Calculated properties

With Boltzmann equation in r2SCAN+rVV10, we obtain for Al1 Co1 Cr1 Fe1 O12 Tb4 in P-1 (temperature: 300) (remark: without scattering by spins) an average κ_lat (r2SCAN+vdW, 300 K) of 7.9 W/m-K, a minimum principal component of κ_ph(300 K) from the BTE at the r²SCAN level of 7.49 W/m-K and a ratio of maximum to minimum directional lattice thermal conductivity at 300 K from the Boltzmann transport equation with the r2SCAN functional of 1.11.
Calculations on Rh1 Sn1 Y1 in P-62m with DFT (r2SCAN) yield a ρ_calc of 8.20 g/cm3, an energy above the lowest-energy combination of other phases of -52 meV/atom, a cohesive energy per atom of 5.21 eV/atom and a density of states at the Fermi energy of 0.55 per eV per atom.
Calculations on C1 N1 Sc3 in P3m1 with DFT (r2SCAN) yield a formation energy of -1.19 eV/atom.
Experimentally, NbC (Fm-3m) has a superconducting temperature of 10.1 K (NaCl type). Calculations on rock-salt NbC in Fm-3m with anisotropic Eliashberg theory in PBEsol yield a T_c obtained by solving the anisotropic Eliashberg equations of 11.7 K.